Calculated properties

crystal	space group	method	CBM effective mass [m_0]
Sr₂SiO₄	I4/mmm, No. 139	TM	0.54